low-density a-InGaZnO4 (ρ = 4.75 g/cm³), O atom (neighbours Ga at 1.82 Å (which has 4 O), Ga at 1.83 Å (4 O); 3.11 Å from the defect) at an O vacancy (charge 0; the missing O was bonded to 2 In, 1 Ga and 1 Zn; nearest metals Ga at 2.0 Å, Zn at 2.5 Å, In at 2.6 Å, In at 2.9 Å and Zn at 3.3 Å) by LAK with a full core hole on r2SCAN geometries (remark: such values missed their lab check; a learned potential made the glass) => E_onset(with defect) − E_onset(without defect) for the same atom's O K-edge absorption -0.76 eV, O K-edge absorption centroid shift relative to the same atom without the defect 0.01 eV
amorphous GaZnO_x (Ga/Zn = 1/5), O atom (neighbours Zn at 1.93 Å (which has 3 O), Zn at 1.97 Å (4 O), Zn at 2.01 Å (4 O), Zn at 2.02 Å (4 O); 2.79 Å from the defect) at an O vacancy (charge 0; the missing O was bonded to 5 Zn; nearest metals Zn at 1.9 Å, Zn at 2.0 Å, Zn at 2.1 Å, Zn at 2.4 Å and Zn at 2.6 Å) by r2SCAN with a full core hole (remark: such values missed their lab check; a learned potential made the glass) => E_onset(with defect) − E_onset(without defect) for the same atom's O K-edge absorption -0.16 eV, O K-edge absorption centroid shift relative to the same atom without the defect -0.04 eV
amorphous GaZnO_x (Ga/Zn = 5/1), O atom (of a hydroxyl; neighbours Ga at 1.87 Å (which has 4 O), Ga at 2.19 Å (5 O); H at 0.972 Å; 0.97 Å from the defect) at interstitial H (charge +1; as a hydroxyl; nearest metals Ga at 2.3 Å, Ga at 2.8 Å, Ga at 2.9 Å, Zn at 2.9 Å and Ga at 3.1 Å) by LAK with a full core hole on r2SCAN geometries (remark: such values missed their lab check; a learned potential made the glass) => E_onset(with defect) − E_onset(without defect) for the same atom's O K-edge absorption 1.31 eV, O K-edge absorption centroid shift relative to the same atom without the defect 0.73 eV
amorphous In-Zn oxide (In:Zn = 1:2), O atom (neighbours Zn at 1.99 Å (which has 4 O), Zn at 2.01 Å (4 O), Zn at 2.05 Å (4 O), In at 2.17 Å (5 O); 2.59 Å from the defect) at an O vacancy (charge +2; the missing O was bonded to 1 In and 3 Zn; nearest metals Zn at 1.9 Å, Zn at 2.3 Å, In at 2.3 Å, Zn at 2.6 Å and Zn at 2.9 Å) by r2SCAN with half a core hole (remark: such values missed their lab check; a learned potential made the glass) => E_onset(with defect) − E_onset(without defect) for the same atom's O K-edge absorption 0.02 eV, O K-edge absorption centroid shift relative to the same atom without the defect -0.32 eV
amorphous In-Ga-Zn oxide (In:Ga:Zn = 1:1:2), O atom (neighbours Ga at 1.91 Å (which has 4 O), Zn at 1.94 Å (4 O), Zn at 1.99 Å (3 O), Zn at 2.13 Å (4 O); 2.28 Å from the defect) at an O vacancy (charge +2; the missing O was bonded to 1 Ga and 3 Zn; nearest metals Zn at 2.2 Å, Zn at 2.3 Å, Zn at 2.3 Å, Ga at 2.7 Å and Zn at 3.2 Å) by r2SCAN with a full core hole (remark: such values missed their lab check; a learned potential made the glass) => E_onset(with defect) − E_onset(without defect) for the same atom's O K-edge absorption -0.07 eV, O K-edge absorption centroid shift relative to the same atom without the defect -0.27 eV
amorphous 1:4:1 indium-gallium-zinc oxide, O atom (neighbours Ga at 1.83 Å (which has 4 O), Ga at 1.87 Å (4 O), Ga at 2.02 Å (6 O); 3.39 Å from the defect) at an O vacancy (charge +2; the missing O was bonded to 1 In and 2 Ga; nearest metals Ga at 2.6 Å, In at 2.7 Å, Ga at 3.1 Å, Ga at 3.3 Å and Zn at 3.4 Å) by r2SCAN with a full core hole (remark: such values missed their lab check; a learned potential made the glass; includes a lasting rearrangement of the glass) => E_onset(with defect) − E_onset(without defect) for the same atom's O K-edge absorption 0.16 eV, O K-edge absorption centroid shift relative to the same atom without the defect -0.09 eV